Crystal	Space group	Theory	Result
trigonal CdTaSbO₆	P3̄1c	HSE	calculated direct gap Eg^dir 4.58 eV; calculated band gap including spin-orbit coupling 4.27 eV; calculated lowest direct energy gap with spin–orbit effects 4.56 eV
tetragonal Cs₂AuF₆	I4/mmm	r²SCAN	calculated direct gap Eg^dir 0.78 eV; calculated band gap including spin-orbit coupling 0.74 eV
orthorhombic PbInBr₂Cl	Cmcm	HSE	calculated direct gap Eg^dir 2.80 eV; calculated band gap including spin-orbit coupling 2.32 eV; calculated lowest direct energy gap with spin–orbit effects 2.32 eV
Sr5Np5O19	P1	r²SCAN+U	calculated direct gap Eg^dir 1.44 eV; calculated band gap including spin-orbit coupling 0.97 eV